According to r²SCAN, ordered Hg0.6Zn0.4Se [Cm, #8] (+2% [100] uniaxial strain) has an energy relative to the unstrained structure of 2.218 meV/atom and a uniaxial stress (tension positive) of 1.357 GPa.
At the HSE level, MgPtNiIn [F-43m] (-1% uniaxial strain along [111]) shows an electronic DOS in a window of about ±0.2 eV centered on the Fermi energy of 0.363 states/eV per atom and a mean Fermi velocity ⟨vF⟩ of 9.505 10⁵ m/s.
According to r²SCAN, yttrium scandium niobium oxide (Y2ScNbO7) [Cmcm, #63] has a V/N of 12.6 Å³/atom.
At the TM level, SnHgSTe [R3m, #160] (remark: doubtful: it includes the strain energy of another functional's geometry) shows a ΔEf of -0.24 eV atom⁻¹.